Simulation summary

At the HSE level, VMo2 (I4/mmm, tetragonal) shows a calculated band gap of 0.00 eV.
According to r²SCAN, the W2MoGe3Si3 (110) surface (I4mm, tetragonal) (4.6 Å thick layer) has a calculated band gap of 0.00 eV.
At the HSE level, the Sr2Ti2Bi2OF2 (100) surface (I4/mmm, tetragonal) (6.1 Å thick layer) shows a calculated band gap of 0.00 eV.
According to LDA, Mo2CoNi (I4/mmm, tetragonal) has a calculated band gap of 0.00 eV.
At the HSE level, the ScRhPtIn (100) surface (I-4m2, tetragonal) (8.5 Å thick layer) shows a calculated band gap of 0.00 eV.
According to TM, ScTlGeBr6 (P312, trigonal) has a calculated band gap of 2.76 eV.
According to SG4, the BaPd2Ag4 (100) surface (I4/mmm, tetragonal) (3.5 Å thick layer) has a calculated band gap of 0.00 eV.
At the HSE level, the Sc5Bi4Se (100) surface (I4/mmm, tetragonal) (8.3 Å thick layer) shows a calculated band gap of 0.00 eV.
According to HSE, the (010) surface of K2ThAu2Te4 (C2/m) (9.1 Å film) has a calculated band gap of 1.55 eV.
At the N12-SX level, the (100) surface of Sr2TeH2 (I4/mmm) (12.3 Å film) shows a calculated band gap of 0.85 eV.
According to HISS, the Sc5Co4Cu (110) surface (P4/mmm, tetragonal) (4.3 Å thick layer) has a calculated band gap of 0.00 eV.
According to HSE, the SrAgZnSi2 (100) surface (I-4m2, tetragonal) (8.5 Å thick layer) has a calculated band gap of 0.00 eV.